crystal	symmetry	method	ΔE relative to the B1 phase [meV/atom]
zinc blende TiC	-	MACE-MPA-0 (machine-learned potential)	670.7
HfC	P-6m2	GGA-PBEsol	782.0
TlCl	F-43m	r2SCAN+SOC	127.0
YN	P-6m2	GGA-PBE	472.1